Formula	System	Functional	Remark	¹⁷O C_Q [MHz]
InGaZnO4 in a low-density amorphous state at 5.53 g/cm³	O atom (bonded to 2 In and 1 Zn; 2.78 Å from the defect) at interstitial H (charge -1; as H on metal; nearest metals In at 2.0 Å, In at 2.0 Å, Zn at 2.4 Å, Zn at 2.9 Å and In at 3.1 Å)	LAK on r²SCAN geometries	such values missed their lab check; a learned potential made the glass; usually not the lowest form at this charge	5.05